Calculated properties

Task: estimate the r²SCAN on r²SCAN+rVV10 geometries result for a surface Ru atom (bonded to 9 Ru, and to Si of the adsorbate; level with the adsorbate-free surface's top heavy atom) beside reacted SiMeCl3 (split into CH3Cl2Si (on Ru) and Cl (on Ru)) on bare Ru(0001) (coverage 0.99 per nm²) (remark: other products may be lower).
Answer: initial-state Bader charge of Ru (no core hole) -0.34 e and final-state Bader charge of Ru, including the core-hole charge -0.62 e